| formula | system | method | remark | (d_7,8 − d_bulk)/d_bulk for cation planes numbered from the face with higher E_vac [%] |
|---|---|---|---|---|
| a free-standing (210) film of 8 cation layers cut from antipolar orthorhombic (Pbca) Hf0.5Zr0.5O2 | indexed on a 10.0 × 5.2 × 5.1 Å cell, Hf and Zr in alternate planes, bare | r2SCAN+rVV10 | this method missed its lab check | -17.8 |